Q: What does r2SCAN meta-GGA give for CaRhNiPb2 (I-4m2)?
A: The min. optical phonon freq. at Γ (imag. as negative) is 34.54 cm⁻¹.